First-principles data

TPSS predicts that cubic BePb$_{3}$S$_{4}$ [P-43m] has a density of states N(E) averaged over approximately E$_{F}$ ± 0.2 eV of 0.050 states/eV per atom.
BEEF-vdW predicts that tetragonal Co$_{2}$IrNi$_{3}$Ga$_{2}$ [P-4m2] has a density of states N(E) averaged over approximately E$_{F}$ ± 0.2 eV of 0.781 states/eV per atom, a spin polarization around the Fermi energy of -49.52 % and a largest local magnetic moment (spin contribution) of 1.536 μ_B.
LDA (VWN) predicts that cubic NbO [Pm-3m] has a density of states N(E) averaged over approximately E$_{F}$ ± 0.2 eV of 0.388 states/eV per atom.
LDA predicts that hexagonal FeNi$_{7}$ [P-6m2] has a density of states N(E) averaged over approximately E$_{F}$ ± 0.2 eV of 1.377 states/eV per atom, a spin polarization around the Fermi energy of -74.96 %, a VRH shear modulus G of 98.18 GPa, an E$_{VRH}$ of 260.5 GPa, a C11 of 402.0 GPa and a C12 of 189.0 GPa.